Within HSE06, the (100) face of disilicon carbide (Si2C) in #119 (8.1 Å thick film) is found to have an electron work function of 4.63 eV.
Within PBEsol, MnFe6Al5 (010) in #65 (12.0 Å thick film) is found to have an electron work function of 4.75 eV.
RhAl3 (0001) in #194 (11.6 Å thick film) was studied in rev-vdW-DF2, where its electron work function equals 3.99 eV.
Mg5IrPd4 (101) in #123 (9.3 Å thick film) was studied in HSE06, where its electron work function equals 3.84 eV.
Within PBEsol, Ba2Ag2CoO2Se2 (100) in #139 (6.0 Å thick film) is found to have an electron work function of 3.60 eV.
Within PBEsol, YPtAu2 (100) in #139 (6.1 Å thick film) is found to have an electron work function of 4.45 eV.
Within WC, HfTa2C2 (010) in #71 (6.5 Å thick film) is found to have an electron work function of 3.42 eV.
Within HSEsol, NbNi2 (001) in #139 (7.8 Å thick film) is found to have an electron work function of 5.41 eV.
The (010) surface of FeCo6Ga5 in Cmmm (12.1 Å film) was studied in PBEsol, where its electron work function equals 4.86 eV.
Within HSE06, L12 Pt3In (311) in #221 (3.6 Å thick film) is found to have an electron work function of 4.79 eV.
Within PBEsol, Zr2Ta2Rh (110) in #139 (7.0 Å thick film) is found to have an electron work function of 4.26 eV.
The (11-20) surface of PtAg3 in R-3m (5.6 Å film) was studied in r2SCAN, where its electron work function equals 4.24 eV.